DFT results

When an In atom (bonded to 5 O; 2.73 Å from the defect) at interstitial H (charge -1; as a hydroxyl; nearest metals In at 2.6 Å, In at 2.6 Å, Zn at 2.7 Å, In at 2.7 Å and Zn at 2.7 Å) in amorphous indium zinc oxide with an atomic In:Zn ratio of 1:1 is calculated with r2SCAN meta-GGA (remark: not checked against measurements; a learned potential made the glass; the structure isn't a minimum in HSE06; it may ionize in a larger cell; metals trap two of the electrons, and in HSE06 such forms are almost never as stable as charge +1; includes a lasting rearrangement of the glass; without the cell's charged background, about 0.2 eV higher per unit of positive charge; with the core hole its sign may differ), the initial-state In 1s core-level shift (CLS) from the mean In binding energy in the defect-free film is -0.27 eV and the ΔE_B(In 1s, initial state) with respect to the same site in the defect-free cell is -0.07 eV.

When an O atom (bonded to 4 In; 3.93 Å from the defect) at interstitial H (charge -1; as H on metal; nearest metals In at 1.8 Å, In at 1.9 Å, In at 3.2 Å, In at 3.3 Å and In at 3.4 Å) in amorphous In2O3 (a-In2O3) is calculated with LAK on r²SCAN geometries (remark: such values missed their lab check; a learned potential made the glass; usually not the lowest form at this charge; includes a lasting rearrangement of the glass), the NQCC C_Q for ¹⁷O is 2.50 MHz.

When a vacuum-separated ZrO2 (112) slab containing 8 cation planes and constructed from the tetragonal structure (space group P42/nmc) (orientation given for a 3.6 × 3.6 × 5.2 Å bulk cell, each surface carrying 2 adsorbed H2O per 37 Å²) is calculated with PBEsol on r²SCAN+rVV10 geometries (remark: not checked against measurements; it may have no barrier to the lower form; only metastable), the energy with respect to the bulk monoclinic (P21/c) phase and isolated H2O at 0 K is 113.2 meV per cation.

We ran PBE0-D3(BJ)//ωB97X-D3(BJ) on the gas-phase ion-pair formation e⁻ + HfCl(NH2)2 → Hf(NH2)2⁺ + Cl⁻ + e⁻ (remark: not checked against measurements) and found that its thermochemical onset at 0 K is 7.91 eV.

We ran ωB97M-V/SMD//B3LYP-D4 on the aqueous cleavage of the Ge-Ge bond of Ge(GeH3)(OH)2-GeH3 (a cluster model of germanium) by HF (3 further explicit waters, etchant at 1 mol/L, associative path) (remark: this method missed its lab check) and found that its electronic complexation energy (reactant complex minus separated reactants) is -42.5 kJ/mol, its electronic energy of TS1 (Ge–F bond formation and 2 H transfers) relative to the separated reactants is 5.6 kJ/mol, its electronic energy of formation of the first intermediate (adduct) from the isolated reactants is -1.4 kJ/mol, its TS2 electronic energy referenced to the free reactants (Ge-Ge bond-breaking step) is 69.5 kJ/mol, its electronic energy of the second intermediate (bond cleaved, new group on the central atom) relative to the separated reactants is 69.5 kJ/mol and its ΔE_el for separated reactants → TS3 (2 H transferred) is 91.7 kJ/mol.

We ran r²SCAN+rVV10 on wurtzite GaN with Ca on 12.5% of the cation sites and Sn on 12.5% of the cation sites (stress-free, one quasi-random Ga36Ca6Sn6N48 cell) (remark: not checked against measurements) and found that its open-circuit longitudinal sound velocity along the c axis is 7.14 km/s.

We ran DFT (PBEsol) on TiNi2Cu (Pmmn, orthorhombic) (axes labelled so that a is shorter than b) (remark: not checked against measurements) and found that its ħ²ω_p² (Drude, E ∥ a) is 22.6 eV², its squared Drude plasma frequency (ħω_p)² along b is 19.7 eV² and its squared Drude plasma frequency (ħω_p)² along c is 9.20 eV².

When the reaction AsH2* + H* → AsH* + H2(g) (elimination from an adsorbed fragment; the group's H leaves with the other site's H) at the two atoms of one dimer (Ge-AsH2 and Ge-H) on otherwise hydrogen-terminated Si(001) 2x1 surface (periodic surface cell, 2.36 nm²) is calculated with r²SCAN+rVV10, the R(H-H) in the transition-state geometry, new bond is 0.78 Å, the R(As-H) in the transition-state geometry, bond broken is 2.41 Å, the R(Ge-H) in the transition-state geometry, bond broken is 2.42 Å and the lower-bound estimate of the transition structure's imaginary frequency is 256 1/cm.

When a Ga atom (neighbours O at 1.84, 1.84 and 1.85 Å; nearest metal Ga at 3.03 Å; 1.67 Å from the defect) with the most spin in its sphere at an O vacancy (charge +1; the missing O was bonded to 3 Ga; nearest metals Ga at 1.7 Å, Ga at 1.9 Å, Ga at 2.1 Å, Ga at 3.0 Å and Ga at 3.5 Å) in amorphous Ga2O3 is calculated with HSE06 on r²SCAN geometries (remark: a learned potential made the glass; this form is never the stable one in HSE06), the s-channel spin population in the atom's projector augmented-wave sphere is 0.090 electrons, the p spin population ρ_p inside the atom's PAW sphere is 0.097 electrons and the local d spin magnetization in the PAW sphere is 0.012 electrons.

When Lu-doped wurtzite AlN with Lu on 50% of cation sites (no applied stress, one SQS realization with cell contents Al24Lu24N48, uniformly poled (one domain)) is calculated with r²SCAN+rVV10, the clamped-ion piezoelectric constant e33 is -0.42 C/m2, the ionic contribution to the piezoelectric coefficient e33 is 3.14 C/m2 and the elastic constant C33 without internal-strain relaxation is 332 GPa.

When the aqueous cleavage of the Si-Cl bond of Si(SiH3)3-Cl (a cluster model of silicon after a halogen's etch) by HO2⁻ (keeping its O-O bond) (3 further explicit waters, etchant at 1 mol/L, associative path) is calculated with PBE0-D3(BJ)/SMD//B3LYP-D4 (remark: this method missed its lab check), the G_rel of the reactant complex (RC) at 25 °C, with the infinitely separated reactants set to zero is 40.4 kJ/mol, the Gibbs free energy of the intermediate (adduct) relative to the separated reactants at 25 °C is 15.5 kJ/mol, the Gibbs energy of the Si–Cl cleavage/H-transfer transition state TS2 at 25 °C relative to the reactants at infinite separation is 22.8 kJ/mol and the relative Gibbs energy of the post-reaction complex (25 °C, separated reactants as zero) is -53.0 kJ/mol.

When Sb on Ga's site in ZnInGaO4 (R3m) (ordered model, charge +2) is calculated with DFT (PBEsol) (remark: its small supercell probably lowers the symmetry), the radial distance R of the 3 nearest O atoms from Sb is 1.94 Å, the spring constant along the Sb–O axis for each of the 3 nearest O atoms is 17.4 eV/Å², the Sb–O distance (4th to 5th nearest O atoms) is 1.97 Å and the k_stretch(Sb–O) for the 4th–5th nearest O is 14.0 eV/Å².

When a surface O atom (bonded to Hf, and to Hf of the adsorbate; accepting an H bond from O; level with the adsorbate-free surface's top heavy atom) beside the adsorbed product of the step O-Hf(NEtMe)3* → O-Hf(NEtMe)(NMeCHMe)* + HNEtMe (earlier: Hf(NEtMe)4 binds at O-H and loses NEtMe as HNEtMe) on hydroxylated monoclinic HfO2 (-111) facet with 2.3 terminal OH and 2.3 μ-OH groups per nm² (coverage = 0.76/nm2) is calculated with PBEsol ΔSCF on r²SCAN+rVV10 geometries (remark: its lab check passed, but had no case like this; the product may have lower forms), the O 1s XPS peak position on a binding-energy scale zeroed at the adsorbate-free surface's vacuum level and calibrated with one measured line is 535.11 eV and the E_B(O 1s) − E_B(substrate O 1s) is -0.24 eV.

When Ge_db + F (site back-bonded to three Ge) near the interface of an Al2O3 film on a Ge(001) substrate (0.5 Å deep in Ge, interface 2, bottom Ge(001)/Al2O3 interface) is calculated with HISS (remark: one site in one model; the site was built around H, so may be tight; a lower structure may be missing; the defect moves or rebonds away from this site; not checked against measurements), the passivation energy E_pass vs. molecular F2 (E_F = E_v + E_g/2 of Ge, exothermic if negative) is -3.47 eV and the reaction energy for passivation by HF with release of 1/2 H2 (E_F at Ge mid-gap, negative = exothermic) is -0.43 eV.

When a surface O atom (bonded to 3 Al, and to Si of the adsorbate; level with the adsorbate-free surface's top heavy atom) beside reacted trisilylamine (split into H8NSi3 (on Al and O) and H (on Al)) on bare, unpassivated (0001) surface of the α polymorph of Al2O3 (coverage = 0.73/nm2) is calculated with r²SCAN+rVV10 (remark: other products may be lower), the d_min(O–Al) is 1.88 Å, the maximum O–Al bond length is 2.01 Å and the bond length between surface O and adsorbate Si is 2.02 Å.

We ran RPBE//r²SCAN+rVV10 on the ligand transfer F* + SiCl4 → Cl* + SiFCl3, which hands Cl to a top Ca atom (originally bonded to 7 F) on CaF2(111) (1.52 nm² cell) (remark: r2SCAN+rVV10 missed its lab check on barriers; this method's largest rise lies between other states) and found that its intrinsic activation energy (relative to the adsorbed reactant) is 0.43 eV, its saddle-point energy relative to the separated reactants is 1.13 eV, its reverse barrier height referenced to an intermediate is 1.24 eV and its max_(i<j) (E_j − E_i) along the reaction path, including desorption is 1.13 eV.